First-principles data

PET-OMAD predicts that CsTaO2Cl2 (P-62m) has an isochoric thermal pressure coefficient γV (ML potential, 300 K) of 1.01 MPa/K.

r2SCAN linear response gives MnF3 (R-3) (transition: Curie) a magnon stiffness (linear response) of 171 meV Å².

HSEsol gives zinc blende CdTe (F-43m) a calculated direct gap Eg^dir of 1.51 eV, a calculated Eg (with SOC) of 1.21 eV, a D_calc of 5.87 g/cm^3 and a ΔE vs. competing phases of -317 meV per atom. In the lab, CdTe (F-43m) shows a band gap of 1.5 eV (zinc blende), a band gap of 1.56 eV (zincblende, 300 K) and a density of 5.85 g/cm³ (polycrystal, hot-pressed).

r2SCAN meta-GGA predicts that Ra2GdBiO6 (Fm-3m) has a calculated VBM–CBM gap of 2.45 eV.

r2SCAN+rVV10 gives Cs2MnS2 (Ibam) a maximum spin polarization of the current over all directions of 0.0 %, a largest altermagnetic band splitting of 0.00 eV and an average altermagnetic spin splitting of 0.000 eV.

HSE06 hybrid DFT predicts that Rb2Te (P6_222) has a calculated VBM–CBM gap of 1.66 eV. In the lab, Rb2Te (phase not stated) shows a band gap of 3.3 eV.

r2SCAN+U predicts that NiCo2O4 (P2_1/m) has a D_calc of 5.55 g/cm^3 and a ΔE vs. competing phases of 105 meV per atom. Experimentally, NiCo2O4 (spinel, Fd-3m) has a density of 5.99 g/cm³ (powder, theoretical (X-ray) density).

r2SCAN+U gives Ag2MnCl6 (P-31m) an atomic volume of 22.2 Å^3/atom.

HSE06 hybrid DFT predicts that Ba2OBr2 (Ibam) has a calculated direct gap Eg^dir of 4.59 eV.

r2SCAN+rVV10 gives EuSiSe3 (P21) a net magnetization of 1.40 Bohr magnetons per atom.

DFT (PBE) gives Y3Rh2As2 (R-3m) a D_calc of 6.39 g/cm^3, a ΔE vs. competing phases of 155 meV per atom, a cohesive energy of 5.34 eV/atom and a N(EF) of 0.69 per eV per atom.

DFT (PBE) gives Th2Zn17-type Sm2Zn17 a bulk elastic modulus of 81 GPa.

r2SCAN meta-GGA predicts that Cr2MnFe2B2 (Cmmm) (remark: the magnetic order is undecided) has a largest atom-resolved magnetic moment of 2.97 μ_B, a net magnetization of 0.00 T, an unsigned degree of spin polarisation at EF of 0.0 % and an E(lowest non-FM order) − E(FM) of -3 meV per magnetic atom.

r2SCAN+U gives Ni3AsO6 (P2/m) a largest atom-resolved magnetic moment of 1.68 μ_B and a net magnetization of 0.11 T.

r2SCAN+rVV10 gives CsW2O6 (Fd-3m) a largest atom-resolved magnetic moment of 0.23 μ_B, a net magnetization of 0.09 T and an unsigned degree of spin polarisation at EF of 100 %.

r2SCAN+rVV10 fit to orders predicts that Co2PdS3 (P42/mmc) has a Weiss temperature θ from a fit to spin-configuration energies of -830 K.